| crystal | symmetry | method | result |
|---|---|---|---|
| Gd2ScO2 | I4/mmm | PBEsol | crystallographic density Dx 5.692 g/cc; average nearest-neighbor distance 2.558 Å; unit cell dimension a 3.849 Å; unit-cell parameter c 15.41 Å; mean bond length between the Sc site and its 20 nearest neighbours 4.030 Å |
| monoclinic TaVMg2N4 | P2/m, #10 | PBEsol | ΔEf -1.20 eV per atom |